Calculated properties

When substitutional O adjacent to substitutional Be (O_C–Be_C) in diamond (C) (charge -1, spin 1/2, about Cs symmetry, nucleus: C with 4 C at 1.53 to 1.55 Å, 2.33 Å from the atom with the most spin) is calculated with DD-PBE0 on HSE06 geometries, the isotropic ¹³C hyperfine coupling a is 35.8 MHz, the axial ¹³C hyperfine coupling b (A∥ = a + 2b) is 3.79 MHz and the net spin on the atom (in its Voronoi cell) is 0.033 electrons.

When Cr at the Si position (Cr_Si) in 3C-SiC (F-43m) (3C polytype, charge +1, spin 1/2, about D2d symmetry, nucleus: C with 4 Si at 1.88 to 1.90 Å, 4.74 Å from the atom with the most spin, mean of 4 alike) is calculated with DFT-HSE06, the isotropic ¹³C hyperfine coupling a is -1.22 MHz, the axial ¹³C hyperfine coupling b (A∥ = a + 2b) is -0.48 MHz, the net spin on the atom (in its Voronoi cell) is -0.006 electrons and the net p spin on the atom (in its PAW sphere) is -0.004 electrons.